Simulation summary

According to HSE06, In_Si substitutional defect at the C54 TiSi<sub>2</sub>(311)/Si(111) interface (1.3×10¹⁴ per cm²) (remark: the contact is strongly strained; an idealized interface; the same calculation in r2SCAN failed its lab check) has an energy with respect to the main interfacial site when replacing Si in the silicon interior of 1.48 eV, a relative energy (Si site in the 3rd Si atomic layer vs. main interface site) of 0.77 eV, a ΔE (substituting for Si in Si atomic layer 2, relative to the main interface site) of -0.04 eV, an energy on the substitutional site in the first atomic layer of Si relative to the main interface site of 0.00 eV and a site energy of the impurity at a bulk Si lattice site in C54-phase TiSi<sub>2</sub> with respect to the main interface site of 1.19 eV. At the r²SCAN level, Si(001)/NiSi<sub>2</sub>(001) heterointerface with S atoms occupying Si sites (1.69×10¹⁴ per cm²) (remark: a lone dopant may differ; an idealized interface; this method failed its lab check) shows an E(Si site, 2nd NiSi<sub>2</sub> atomic layer) − E(main interface site) of 0.00 eV and a ΔE (substituting for Si in bulk NiSi<sub>2</sub>, relative to the main interface site) of 0.64 eV. At the HSE06 level, S-doped CoSi<sub>2</sub>/Si(001) interface, 7-fold model (S on Si site) (1.69×10¹⁴ per cm²) (remark: another sort of site lies lower; the contact is strongly strained; a lone dopant may differ; an idealized interface; the same calculation in r2SCAN failed its lab check) shows an energy with respect to the main interfacial site when replacing Si in the silicon interior of 1.35 eV, a relative energy (Si site in the 3rd Si atomic layer vs. main interface site) of 0.38 eV, an energy on the substitutional site in the first atomic layer of Si relative to the main interface site of 0.00 eV, an energy of the interstitial configuration at the interface, measured from the primary interface site of -0.33 eV and a ΔE (substituting for Si in bulk CoSi<sub>2</sub>, relative to the main interface site) of 0.49 eV. According to r²SCAN, Se in place of Si at the interface of SiO2 on Si(001), graded model (1.69×10¹⁴ per cm²) (remark: another sort of site lies lower; energies inside the oxide are probably several eV too high; a lone dopant may differ; an idealized interface; this method failed its lab check) has a ΔE (substituting for Si in bulk SiO<sub>2</sub>, relative to the main interface site) of 8.11 eV and a ΔE (substituting for O in bulk SiO<sub>2</sub>, relative to the main interface site) of -0.86 eV. At the HSE06 level, the GaAs/Ge(001) interface containing F interstitials (1.55×10¹⁴ per cm²) shows an energy difference, interstitial in the Ge interior minus principal interface site of 0.50 eV, an energy of the interstitial configuration at the interface, measured from the primary interface site of 0.00 eV and an energy of an interstitial in bulk GaAs relative to the main interface site of 0.30 eV. At the r²SCAN level, N in place of Ge at the interface of NiGe(101) on Ge(111) (1.79×10¹⁴ per cm²) (remark: another sort of site lies lower; an idealized interface; this method failed its lab check) shows an energy of the interstitial configuration at the interface, measured from the primary interface site of -0.05 eV, a ΔE(X_Ni, interface) vs. main interface site of 0.04 eV, a ΔE (substituting for Ni in bulk NiGe, relative to the main interface site) of 1.10 eV and a ΔE (substituting for Ge in bulk NiGe, relative to the main interface site) of 1.97 eV. According to r²SCAN, NiSi<sub>0.5</sub>Ge<sub>0.5</sub>(10-1)//Si<sub>0.5</sub>Ge<sub>0.5</sub>(111) interface, Se on Ge/Si site (1.88×10¹⁴ per cm²) (remark: an idealized interface; this method failed its lab check) has a ΔE (substituting for Ge in bulk Si<sub>0.5</sub>Ge<sub>0.5</sub>, relative to the main interface site) of 2.55 eV, a ΔE (substituting for Si in bulk Si<sub>0.5</sub>Ge<sub>0.5</sub>, relative to the main interface site) of 2.62 eV, an energy at the Si site in the sixth atomic layer of Si<sub>0.5</sub>Ge<sub>0.5</sub> relative to the main interface site of 2.56 eV, an energy on the Ge site in the third Si<sub>0.5</sub>Ge<sub>0.5</sub> atomic layer relative to the main interface site of 1.89 eV, an impurity energy on the Ge sublattice in the first atomic plane of Si<sub>0.5</sub>Ge<sub>0.5</sub>, referenced to the principal interfacial site of 1.42 eV and an impurity energy on the Ge sublattice in the first atomic plane of NiSi<sub>0.5</sub>Ge<sub>0.5</sub>, referenced to the principal interfacial site of 0.00 eV. At the HSE06 level, Si<sub>0.5</sub>Ge<sub>0.5</sub> on (110) Si with B substitution for either Ge or Si at the interface (1.19×10¹⁴ per cm²) (remark: the alloy is an ordered stand-in) shows an energy with respect to the main interfacial site when replacing Si in the silicon interior of 0.25 eV, an E(Si site, 2nd Si<sub>0.5</sub>Ge<sub>0.5</sub> atomic layer) − E(main interface site) of 0.00 eV, an E(Ge site, 2nd Si<sub>0.5</sub>Ge<sub>0.5</sub> atomic layer) − E(main interface site) of 0.01 eV and a ΔE (substituting for Ge in bulk Si<sub>0.5</sub>Ge<sub>0.5</sub>, relative to the main interface site) of -0.09 eV. At the HSE06 level, the Bi-for-As or Bi-for-P substitution at the heterointerface of In<sub>0.5</sub>Ga<sub>0.5</sub>As on (001)-oriented InP (1.43×10¹⁴ per cm²) shows a ΔE (substituting for P in bulk InP, relative to the main interface site) of 0.07 eV, an E(P site, 2nd InP atomic layer) − E(main interface site) of 0.03 eV, an impurity energy on the As sublattice in the first atomic plane of In<sub>0.5</sub>Ga<sub>0.5</sub>As, referenced to the principal interfacial site of 0.00 eV and a ΔE (substituting for As in bulk In<sub>0.5</sub>Ga<sub>0.5</sub>As, relative to the main interface site) of -0.04 eV. At the r²SCAN level, C in place of Si at the interface of NiSi2(001) on Si(001) (1.69×10¹⁴ per cm²) (remark: another sort of site lies lower; an idealized interface; this method failed its lab check) shows an energy of an interstitial in bulk NiSi<sub>2</sub> relative to the main interface site of 2.01 eV and a ΔE (substituting for Si in bulk NiSi<sub>2</sub>, relative to the main interface site) of 2.41 eV. According to HSE06, P in place of Si at the interface of TiN(001) on Si(001) (1.35×10¹⁴ per cm²) (remark: an idealized interface; the same calculation in r2SCAN failed its lab check) has an energy with respect to the main interfacial site when replacing Si in the silicon interior of 1.54 eV, a relative energy (Si site in the 3rd Si atomic layer vs. main interface site) of 0.78 eV and an energy on the substitutional site in the first atomic layer of Si relative to the main interface site of 0.00 eV. At the r²SCAN level, W in place of Ti at the interface of TiSi(001) on Si(111) (1.95×10¹⁴ per cm²) (remark: the contact is strongly strained; an idealized interface; this method failed its lab check) shows an energy difference, interstitial in the Si interior minus principal interface site of 3.52 eV, an impurity energy on the Ti sublattice in the first atomic plane of TiSi, referenced to the principal interfacial site of 0.76 eV, an E(Ti site, 2nd TiSi atomic layer) − E(main interface site) of 0.00 eV, an energy on the Ti site in the third TiSi atomic layer relative to the main interface site of 0.12 eV and a ΔE (substituting for Ti in bulk TiSi, relative to the main interface site) of 0.23 eV.